Simulation summary

Q: What does r2SCAN give for an O atom (bonded to 2 Ga and 1 Zn; 2.81 Å from the defect) at interstitial H (charge +1; as a hydroxyl; nearest metals In at 2.6 Å, Zn at 2.6 Å, Ga at 2.7 Å, In at 2.8 Å and Zn at 2.8 Å) in low-density amorphous InGaZnO4 (5.24 g/cm³) (remark: not checked against measurements; a learned potential made the glass; without the cell's charged background, about 0.2 eV higher per unit of positive charge; with the core hole its sign may differ)?
A: The O 1s binding energy shift in the initial-state approximation, relative to the O mean in the pristine film is -0.25 eV and the initial-state ΔBE(O 1s) vs. the same atom without the defect is -0.27 eV.